First-principles data

tetragonal Ge1 In4 La3 [I4/mcm, #140], ε_biax = +0.75% in the (110) plane | PBE+D3(BJ) | density of states within about 0.4 eV of the Fermi level: 0.575 states/eV per atom
Zr2CN [P3m1] | r2SCAN meta-GGA | density of states within about 0.4 eV of the Fermi level: 0.239 states/eV per atom
trigonal C6 Si5 Ta1 [P3m1, #156], biaxially strained by +3% in the (0001) plane, cell otherwise fixed | RPBE | density of states within about 0.4 eV of the Fermi level: 0.166 states/eV per atom
Hf3Al3C5 [P63/mmc], +2% biaxial strain in the (10-10) plane | DFT (PBE) | density of states within about 0.4 eV of the Fermi level: 0.086 states/eV per atom | energy relative to the unstrained cell: 12.48 meV/atom | mean in-plane stress, positive in tension: 8.127 GPa
Mo3VS8 [Pmm2] | r2SCAN meta-GGA | density of states within about 0.4 eV of the Fermi level: 0.229 states/eV per atom
orthorhombic Mo1 N6 W5 [Imm2, #44], ε_biax = +4.5% in the (001) plane | DFT (PBEsol) | density of states within about 0.4 eV of the Fermi level: 0.530 states/eV per atom | energy relative to the unstrained cell: 88.79 meV/atom | mean in-plane stress, positive in tension: 28.96 GPa
monoclinic Mo2 O7 Se1 V1 W1 [Cm, #8] | r²SCAN+rVV10 | density of states within about 0.4 eV of the Fermi level: 0.168 states/eV per atom
orthorhombic C3 Cr1 N3 Ta5 [Imm2, #44] | DFT (PBE) | density of states within about 0.4 eV of the Fermi level: 0.282 states/eV per atom
trigonal Ag1 Cu2 Sn1 [P3m1, #156] | DFT (PBE) | density of states within about 0.4 eV of the Fermi level: 0.257 states/eV per atom
orthorhombic C1 N2 Nb1 Ti2 [Amm2, #38], biaxially strained by +1% in the (100) plane, cell otherwise fixed | DFT (PBE) | density of states within about 0.4 eV of the Fermi level: 0.395 states/eV per atom
cubic Ni1 Si8 Ti3 [Pm-3m, #221], with the lattice vectors of Co3NiSi8 | DFT (PBEsol) | density of states within about 0.4 eV of the Fermi level: 0.573 states/eV per atom
ZrSn3Te8 [P-3m1] | DFT-LDA | density of states within about 0.4 eV of the Fermi level: 0.608 states/eV per atom